A W–vacancy defect pair (W_In–V_Ga) in InGaZnO₄ in No. 10 (Ga and Zn ordered in rows, charge +2, spin 1, on the In site with 6 O at a mean 2.19 Å, about C1 symmetry, nucleus: O with 2 Ga at 1.89 to 2.17 Å and 2 Zn at 1.98 to 1.99 Å, 4.27 Å from the atom with the most spin) was studied in HSE06 (remark: the sign means little, as η is near 1), where its quadrupole coupling eQVzz/h of ¹⁷O equals 2.83 MHz and its field-gradient asymmetry η equals 0.96.
Within rev-vdW-DF2//r2SCAN+rVV10, the reaction O-H* + Ir(MeCp)(chd) → O-Ir(chd)* + MeCpH (first ligand exchange; chd = 1,3-cyclohexadiene) on hydroxylated α-cristobalite SiO₂(101) with 4.9 single silanols per nm² (1.63 nm² surface cell) (remark: r2SCAN+rVV10 missed its lab check on barriers) is found to have an activation barrier (from the adsorbed state) of 1.41 eV, a transition-state energy (relative to the separated reactants) of 0.62 eV, a reverse barrier (from the adsorbed products) of 0.57 eV and an overall barrier (largest rise from any state to a later one, desorption included) of 2.21 eV.